Computed values

With r²SCAN, we obtain for trigonal lanthanum lutetium oxide (LaLuO3) (space group P3m1, no. 156) a mass density of 8.229 g/cm³, a mean nearest-neighbor separation of 2.289 Å, an a of 3.766 Å, a unit-cell edge length c of 5.945 Å and a ⟨d⟩ from the Lu site to its 4 NNs of 2.197 Å.